Cu2HgGeTe4 (I-42m): theory against experiment

Density: calculated: HSE06+D3 6.92 g/cm³ | measured: 6.783 g/cm³ (stannite, 300 K, X-ray); 6.743 g/cm³ (tetragonal, calculated from X-ray cell)